Computed values

| crystal | space group | theory | remark | magnetic moment [Bohr magnetons per atom] |
|---|---|---|---|---|
| Ba2MnO3I | P4/nmm | r2SCAN+rVV10 | the magnetic order is undecided | 0.57 |
| HfTi2Ga | P-3m1 | DFT-r2SCAN | - | 0.00 |